| Formula | Symmetry | Method | Result |
|---|---|---|---|
| NbZrSb | Pnma, #62 | r2SCAN | imaginary part of the interband dielectric function at 0.5 eV 63; imaginary part of the interband dielectric function at 0.75 eV 44; imaginary part of the interband dielectric function at 1 eV 32; imaginary part of the interband dielectric function at 1.25 eV 26; imaginary part of the interband dielectric function at 1.5 eV 26; imaginary part of the interband dielectric function at 2 eV 21 |
| Rh$_{4}$Ti$_{3}$Sc | P4/mmm, #123 | r2SCAN | mean atoms-in-molecules (AIM) basin volume for Sc 9.7 Å³; mean atoms-in-molecules (AIM) basin volume for Ti 9.7 Å³; mean atoms-in-molecules (AIM) basin volume for Rh 20.6 Å³ |
| BaNiZrS₃ (barium nickel zirconium sulfide) | No. 63 | r2SCAN | L* 67; CIE 1976 a* coordinate 2; color parameter b* 2; chroma (C*$_{ab}$) 3 |
| Bi$_{4}$Pt$_{3}$ | C2/m, #12 | r2SCAN | L* 85; CIE 1976 a* coordinate 0.00; color parameter b* 7; chroma (C*$_{ab}$) 7 |